First-principles data

With vdW-DF-cx, we obtain for In<sub>2</sub>B<sub>3</sub>N<sub>5</sub> in Fmm2, orthorhombic (at 1.5 GPa) an atomic volume of 11.0 Å3/atom.